Calculated properties

[r2SCAN] La3Y2Mg3 in Immm, (001) surface, ending in LaMg over Mg and, on the other side, ending in Mg over La: mean surface excess energy per unit area = 0.78 J/m², mean surface stress (fxx + fyy)/2 (tension positive) = 0.2 N/m